First-principles data

We ran DFT (PBEsol) on a UAuSn(11$\bar{2}$0) slab in P6$_{3}$/mmc (10.0 Å thick layer) and found that its net spin moment is 1.0 Bohr magnetons per atom.
We ran HSE06+D3 on a 2D slab of PbMnBr$_{4}$ in P2/m (thickness of 3 layers) and found that its net spin moment is 0.8 Bohr magnetons per atom.
We ran DFT (r2SCAN) on Co$_{5}$Pd$_{2}$ in C2/m and found that its net spin moment is 1.4 Bohr magnetons per atom.
We ran DFT (PBEsol) on the (110) surface of MnFe3Ni in I4mm (7.9 Å film) and found that its net spin moment is 1.9 Bohr magnetons per atom.